First-principles data

[r2SCAN] ZrN (Fm-3m), Nb_i diffusion (remark: not checked against measurements): migration barrier (in all three dimensions) = 1.22 eV, solution energy at the highest saddle (against bulk Nb) = 11.46 eV
[PBEsol] rocksalt TiN (Fm-3m), titanium-vacancy-assisted migration of titanium-site vanadium, path: the lowest for long-range travel (remark: not checked against measurements): migration barrier = 3.68 eV
[r2SCAN] RuSi (Pm-3m), vanadium diffusing by the vacancy mechanism, occupying the Ru lattice site, associated with a missing Ru atom (remark: not checked against measurements; an upper bound; activation energies built on it missed their lab check): migration barrier (in all three dimensions) = 3.54 eV, top of the highest hop in which the guest moves (above the lowest guest-vacancy pair) = 2.63 eV
[optB86b-vdW on r2SCAN geometries] Ti3SiC2 (P63/mmc), gallium diffusing by the vacancy mechanism, occupying the Si lattice site, associated with a missing Si atom (remark: not checked against measurements; activation energies built on it missed their lab check): migration barrier (within the (001) plane) = 0.88 eV, top of the highest hop in which the guest moves (above the lowest guest-vacancy pair) = 0.88 eV
[optB86b-vdW on r2SCAN geometries] Ti2N (P42/mnm), lanthanum diffusing by the vacancy mechanism, occupying the Ti lattice site, associated with a missing Ti atom (remark: not checked against measurements; activation energies built on it missed their lab check): migration barrier (along [001]) = 3.50 eV, upper bound on the migration barrier (in all three dimensions) = 3.98 eV, top of the highest hop in which the guest moves (above the lowest guest-vacancy pair) = 3.50 eV
[r2SCAN] ScAl (Pm-3m), niobium diffusing by the vacancy mechanism, occupying the Sc lattice site, associated with a missing Sc atom (remark: not checked against measurements; the whole cell distorts, so it may depend on the cell's size; activation energies built on it missed their lab check): migration barrier (in all three dimensions) = 1.68 eV, top of the highest hop in which the guest moves (above the lowest guest-vacancy pair) = 1.68 eV
[RPBE on r2SCAN geometries] Ta5N6 (P63/mcm), W_i diffusion (remark: not checked against measurements; a lower path may be missing; may be a little too low, as the path may rely on the cell's periodic images): migration barrier (within the (001) plane) = 3.72 eV, upper bound on the migration barrier (in all three dimensions) = 5.76 eV, solution energy at the highest saddle (against bulk W) = 7.45 eV
[HSE06] anatase TiO2 (I41/amd), Ru migration by the interstitial mechanism, path: the lowest for long-range travel, charge +4 (remark: not checked against measurements): migration barrier = 1.56 eV
[r2SCAN] TiSi (Pnma), molybdenum diffusing by the vacancy mechanism, replacing titanium, paired with a titanium vacancy, with b < c < a (remark: not checked against measurements; activation energies built on it missed their lab check): migration barrier (along [010]) = 3.89 eV, upper bound on the migration barrier (in all three dimensions) = 4.12 eV, top of the highest hop in which the guest moves (above the lowest guest-vacancy pair) = 3.89 eV
[optB86b-vdW on r2SCAN geometries] TaN (P-62m), palladium diffusing by the vacancy mechanism, occupying the Ta lattice site, associated with a missing Ta atom (remark: not checked against measurements; activation energies built on it missed their lab check): migration barrier (along [001]) = 3.79 eV, upper bound on the migration barrier (in all three dimensions) = 5.13 eV, top of the highest hop in which the guest moves (above the lowest guest-vacancy pair) = 3.79 eV
[r2SCAN] W (Im-3m), scandium diffusing by the vacancy mechanism, occupying the W lattice site, associated with a missing W atom (remark: not checked against measurements): migration barrier (in all three dimensions) = 1.89 eV, top of the highest hop in which the guest moves (above the lowest guest-vacancy pair) = 0.88 eV, solute-vacancy binding energy (positive if they attract) = 0.10 eV
[RPBE] diffusion of the pair of substitutional Ru and a vacancy on Al sites in bulk CsCl-type IrAl (remark: not checked against measurements): migration barrier = 3.32 eV